Computed values

| formula | symmetry | method | remark | formation energy from the elements [eV per atom] |
|---|---|---|---|---|
| zinc germanium dinitride | P-6m2, no. 187 | PBE+D3(BJ) | - | 0.7 |
| TaPtSe<sub>4</sub> | P2/m, no. 10 | rev-vdW-DF2 | doubtful: it includes the strain energy of another functional's geometry | -0.5 |
| KAlTe<sub>2</sub> | P3m1, no. 156 | BLYP | - | -0.7 |
| ordered HTa<sub>0.5</sub>Nb<sub>0.5</sub>S<sub>3</sub> | R3, no. 146 | SevenNet-0 (machine-learned potential) | doubtful: it includes the strain energy of another functional's geometry | -0.5 |